Ti3RuZn2 in P4/mmm, +3% uniaxial strain parallel to [001] / DFT-r2SCAN / theoretical bandgap: 0.0 eV